{"formula": "C11H11NO4", "sg": "P21", "xc": "r²SCAN+rVV10", "average Bader volume per C atom [Å3]": 8.9, "average Bader volume per H atom [Å3]": 5.4, "average Bader volume per O atom [Å3]": 16.2, "average Bader volume per N atom [Å3]": 13.7}